Calculated properties

Compound, Space group, Case, experiment, Functional, Remark, Result
TlSnBi, R3m, -, -, hybrid DFT (HSE06), -, theoretical VBM–CBM gap 0.00 eV
hexagonal diamond Si, "P63/mmc, no. 194", -, Si (Fd-3m): bulk modulus = 99 GPa (experimental reference value), DFT-PBEsol, -, bulk modulus B 94 GPa
orthorhombic CH4N2Se, "P21212, no. 18", -, -, r2SCAN+D3(BJ), doubtful, hole effective mass (harmonic mean over directions) 1.253 m_e
rhombohedral Fe3Si2, "R-3m, no. 166", -, -, DFT-PBEsol, -, formation energy per atom -0.39 eV atom⁻¹
tetragonal TiCo5Pt4, "P4/mmm, no. 123", -, -, DFT (r2SCAN), -, mean density of states in a window of roughly ±0.2 eV centred on EF 0.785 states/eV per atom; spin polarization near the Fermi level -62.54 %; largest atomic spin magnetic moment 2.121 μB
tetragonal Ni3Sn2Sb, "P4/mmm, no. 123", -, -, DFT-PBEsol, doubtful, mean density of states in a window of roughly ±0.2 eV centred on EF 0.450 states/eV per atom
cubic MnIr2Ge, "Fm-3m, no. 225", -, -, rSCAN, -, theoretical VBM–CBM gap 0.00 eV
cubic ScOs2, "Fd-3m, no. 227", -, -, hybrid DFT (HSE06), -, average volume per atom 16.4 Å³ per atom
tetragonal VPt3Zn2, "P4/mmm, no. 123", under biaxial strain of +1.6% in the (001) plane, -, DFT (r2SCAN), -, εzz (z normal to the (001) plane) -1.922 %
CoSeS, Pmn21, spins ferromagnetic, -, hybrid DFT (HSE06), -, mean density of states in a window of roughly ±0.4 eV centred on EF 0.199 states/eV per atom; spin polarization near the Fermi level 99.40 %; largest atomic spin magnetic moment 1.182 μB
monoclinic Fe9Ge, "C2/m, no. 12", -, -, PBEsol+DMFT, -, largest local d moment surviving at long times in the paramagnet 2.158 μB; maximum short-time (τ = 0) d-shell moment 2.506 μB
monoclinic Mn2FePtNi8, "Cm, no. 8", under biaxial strain of -1.6% in the (100) plane, -, DFT-PBEsol, -, unit-cell edge length a 8.816 Å; b-axis lattice constant 4.950 Å; unit-cell edge length c 6.048 Å; crystallographic density Dx 10.45 g/cm^3; avg. NN distance rNN 2.442 Å; shortest Pt–neighbor distance in the first coordination shell 2.475 Å
tetragonal ZrNiCuSi2, "I-4m2, no. 119", -, -, AM05, -, formation energy per atom -0.76 eV atom⁻¹
tetragonal LaYO2Te, "I4mm, no. 107", under biaxial strain of -2.4% in the (001) plane, -, r2SCAN+rVV10, -, theoretical minimum vertical band gap 2.545 eV
Cd2Mg6S5Te3, P3m1, "+1% biaxial strain in the (0001) plane, other dimensions held", -, TASK, -, average electron effective mass 0.40 m_e
tetragonal ZrPd6Bi, "P4/mmm, no. 123", -, -, rev-vdW-DF2, -, average volume per atom 17.0 Å³ per atom